With r2SCAN+rVV10, we obtain for GdICl2 (C2/m, No. 12) a volumetric mass density of 4.19 g/cc, an energy relative to the most stable decomposition products of 46 meV atom⁻¹ and a crystal binding energy relative to isolated atoms of 4.37 eV atom⁻¹.
Calculations on Pd4Na3H9 (R-3m, No. 166) with r2SCAN yield a calculated band gap of 0.00 eV.